When Ho1 In4 Ni1 [Cmcm, #63] is calculated with DFT (r2SCAN), the formation enthalpy is -0.4 eV per atom. When MnCo2Al4 [R-3m] is calculated with r²SCAN, from the Fermi surface, the ⟨ħω_p⟩ is 4.13 eV. We ran r²SCAN+rVV10 on Ge1 Hg1 Se1 [Imm2, #44] and found that its calculated bandgap is 0.0 eV. When (NH₄)₂C₄O₆N₈·2H₂O [P1̄, #2] is calculated with r²SCAN+rVV10, the K0 is 22 GPa. When Cd1 Hg1 S1 Te1 [I2₁2₁2₁, #24] is calculated with NEVPT2, the Co(II) ⁴T1(F) d–d band energy is 0.672 eV and the d–d excitation energy to the ⁴T_1(P) state of Co(II) is 2.25 eV. When the Fe(Sc) defect in Hf3 O12 Sc4 [P1̄, #2] is calculated with the study of a defect (r²SCAN, against HSE06's band edges), the formation energy of the defect with the Fermi level at mid-gap, under growth conditions that favour it is 0.65 eV. When MnSn8Ge7F48 [Fmmm] is calculated with r²SCAN0, the formation enthalpy is -2.6 eV per atom. We ran DFT (r2SCAN) on the (111) face of Tc1 Ti1 [Pm3̄m, #221] and found that its surface formation energy is 2.9 J m⁻². We ran r²SCANh on Li3TlNb8O22 [P1] and found that its net spin moment is 0.0 μB/atom. When Hf20Si16C [C2] (no spin) is calculated with DFT (r2SCAN), the crystal density is 10.42 g/cc, the E_coh is 6.44 eV per atom and the D(EF) is 0.375 per eV per atom. When the neutral V(O) defect in In2 Ni3 O8 [C2/m, #12] (μ_O at the O-rich limit) is calculated with DFT (r2SCAN), the defect formation energy is 1.9 eV. We ran DD-RSH-CAM with spin-orbit coupling on monoclinic LaTaO₄ [P2₁/c, #14] and found that its calculated bandgap is 6.1 eV. When the (110) face of C1 Pb1 Zr3 [Pm3̄m, #221] is calculated with DFT (r2SCAN), the work function φ is 3.0 eV. We ran DFT (r2SCAN) on Ba15 Ca1 F24 O4 [Cm, #8] and found that its K0 is 57 GPa. When Cr3 Si3 V2 [Ibam, #72] is calculated with DFT (r2SCAN), the net spin moment is 0.0 μB/atom. When a neutral Tl vacancy in Tl3GeTe3 [P-1] (Tl-rich) is calculated with r²SCAN+rVV10, the defect formation energy is 1.1 eV.